Computed values

W6PtPd (P4/mmm); r2SCAN meta-GGA (remark: doubtful: it includes the strain energy of another functional's geometry); formation energy per atom 0.14 eV atom⁻¹
ZrPtSi (F-43m); GGA-PBE; formation energy per atom -1.03 eV atom⁻¹